DFT results

We ran HSE06@PBE on CdZnSn2O6 [R3] (+3% biaxial strain in the (10-10) plane) and found that its calculated direct gap Eg,dir is 2.756 eV.